First-principles data

[PBEsol] In2ZrF6 (space group C2/m, no. 12), +2% axial strain in the [100] direction: energy relative to the unstrained cell = 0.561 meV/atom, uniaxial stress, positive in tension = 0.440 GPa
[rVV10] PdPtSn2S8 (space group P-1, no. 2), (100) biaxial strain, ε = +1.2%: energy relative to the unstrained cell = 2.998 meV/atom, mean in-plane stress, positive in tension = 1.841 GPa
[PBEsol] In2GaN3 (space group P-3m1), +0.75% uniaxial strain along [0001]: energy relative to the unstrained cell = 0.654 meV/atom, uniaxial stress, positive in tension = 2.610 GPa
[r2SCAN+D3(BJ)] RbNaTeCl6 (space group P312, no. 149), -3.6% axial strain in the [1-100] direction: energy relative to the unstrained cell = 1.064 meV/atom, uniaxial stress, positive in tension = -0.294 GPa
[LDA] 3R-CuGaO2, uniaxial [0001] strain of +1.6%, laterally clamped: energy relative to the unstrained cell = 4.464 meV/atom, uniaxial stress, positive in tension = 8.381 GPa
[PBEsol] MgHgGe2As4 (space group I-4, no. 82), -2.4% axial strain in the [001] direction: energy relative to the unstrained cell = 1.791 meV/atom, uniaxial stress, positive in tension = -0.932 GPa
[MS1] rhombohedral LaAlO3, uniaxial [0001] strain of +1.6%, laterally clamped: energy relative to the unstrained cell = 3.141 meV/atom, uniaxial stress, positive in tension = 6.132 GPa
[SevenNet-l3i5 (machine-learned potential)] NbCoNiAl (space group F-43m), -1% uniaxial strain along [111]: energy relative to the unstrained cell = -0.236 meV/atom, uniaxial stress, positive in tension = -1.132 GPa
[rev-vdW-DF2] NaLuS2 (space group R-3m, no. 166), (0001) biaxial strain, ε = -3%: energy relative to the unstrained cell = 17.07 meV/atom, mean in-plane stress, positive in tension = -4.204 GPa
[r2SCAN+rVV10] ZnPbP2 (space group I-42d), +1% biaxial strain in the (001) plane: energy relative to the unstrained cell = 1.431 meV/atom, mean in-plane stress, positive in tension = 0.959 GPa
[GFN1-xTB (tight binding)] GeSi9C2 (space group Pmm2), +1.6% uniaxial strain along [100]: energy relative to the unstrained cell = 2.254 meV/atom, uniaxial stress, positive in tension = 2.531 GPa
[PBEsol] Zr3GeO8 (space group I-42m, no. 121), +2% biaxial (110) strain at constant perpendicular cell length: energy relative to the unstrained cell = 12.13 meV/atom, mean in-plane stress, positive in tension = 8.483 GPa
[rVV10] AlSnTe3 (space group P-31m, no. 162), (0001) biaxial strain, ε = -2%: energy relative to the unstrained cell = 8.343 meV/atom, mean in-plane stress, positive in tension = -2.084 GPa
[CHGNet 0.3.0 (machine-learned potential)] foordite (SnNb2O6), (001) biaxial strain, ε = -4.5%: energy relative to the unstrained cell = 22.48 meV/atom, mean in-plane stress, positive in tension = -6.138 GPa
[PET-OMat-S (machine-learned potential)] BaCrNiAs2 (space group I-4m2, no. 119), (100) biaxial strain, ε = +1.2%: energy relative to the unstrained cell = 2.149 meV/atom, mean in-plane stress, positive in tension = 1.388 GPa
[LDA] KNbO3 (space group Amm2), +3.38% shear strain between [001] and [100]: energy relative to the unstrained cell = 4.106 meV/atom, shear stress = 3.166 GPa